Computed values

r2SCAN+rVV10+SOC predicts that TiMoS2Se2 (P-6m2, hexagonal) has a N(E) within ~0.2 eV of EF of 0.390 states/eV per atom.
DFT-PBEsol predicts that Ti4CoP (I422) has a ρ0λ within the basal plane of 13.20 10⁻¹⁶ Ω m², a c-axis resistivity–mean free path product of 13.41 10⁻¹⁶ Ω m², a Poisson's ratio (Hill) of 0.361, a longitudinal wave velocity of the polycrystalline aggregate of 6.383 km s⁻¹, a polycrystalline shear wave velocity of 2.974 km s⁻¹ and a Debye temperature from elastic wave velocities of 412.1 K.
DFT-r2SCAN gives LiRu2Si (Fm-3m, cubic) (at the lattice parameters of LiCo2Si) (remark: without LO-TO splitting) a maximum zone-center phonon frequency (no LO-TO splitting) of 644 1/cm.
MACE-MPA-0 (machine-learned potential) gives MgGa2Se4 (Fd-3m, cubic) a bulk modulus B0 of 62 GPa.
DFT-r2SCAN gives Ir2AgAuSn8 (I4/mmm, tetragonal) ([001]–[100] shear strain: +4.5%) a N(E) within ~0.4 eV of EF of 0.395 states/eV per atom, a strain-induced change in total energy of 3.522 meV per atom and a stress in shear of 1.052 GPa.
DFT-HSE06 gives ordered Cs3Au2Br0.5Cl0.5 (I4/mmm, tetragonal) a computed bandgap energy of 2.02 eV.
r2SCAN+D3(BJ) predicts that ordered BeZn0.5Cd0.5Se2 (Pc, monoclinic) has an electron band mass of 0.20 m_0.
DFT-PBEsol gives Cd4Cu4As3P (I4mm) (on the lattice of Mg4Cu4As3P) a mean distance to the closest neighbouring atom of 2.504 Å and an average Cd-site bond length (9 nearest neighbors) of 2.804 Å.
DFT-PBEsol gives TaNbB4 (Pmma) (2 + 2 superlattice) a formation energy from the elements of -0.76 eV/atom.
MACE-MPA-0 (machine-learned potential) gives CdHg2MnS4 (Cm, monoclinic) (remark: not the ground state; without LO-TO splitting) a maximum zone-center phonon frequency (no LO-TO splitting) of 282 1/cm.
DFT-r2SCAN gives InAl2BN4 (P-42m, tetragonal) (P = 7.5 GPa) a computed smallest direct gap of 2.713 eV.
GFN1-xTB (tight binding) gives ordered HfTa0.5Nb2.5S6 (P1, triclinic) (remark: doubtful) a directional harmonic mean hole mass ⟨1/mh*⟩⁻¹ of 5.215 m_0.
DFT-PBEsol predicts that Rb2TeO3 (P321, trigonal) (at the lattice parameters of Cs2TeO3) has a computed smallest direct gap of 3.673 eV.
DFT-PBEsol gives Hf3Zn2In (P4/mmm, tetragonal) (-0.5% [001] uniaxial strain) a N(E) within ~0.2 eV of EF of 0.746 states/eV per atom, a strain-induced change in total energy of 0.218 meV per atom and a σ_uniaxial (tensile > 0) of -0.478 GPa.
DD-r2SCANH gives SrK2S2 (P-3m1, trigonal) a computed smallest direct gap of 4.643 eV.
DFT-r2SCAN gives AgLaPt (P4/nmm, tetragonal) (at the lattice parameters of MgLaPt) a c-axis resistivity–mean free path product of 17.00 10⁻¹⁶ Ω m².